Computed values

Crystal; Symmetry; Functional; Net moment [μB/atom]
Al2Ge2Sr3; Immm, No. 71; r2SCAN; 0.00